First-principles data

| compound | functional | q_Hirshfeld(Ir) in the product [e] |
|---|---|---|
| the gas-phase oxidative addition IrCl(CO)2 + CH4 → IrH(CH3)Cl(CO)2 | ωB97X-D3(BJ) | 0.21 |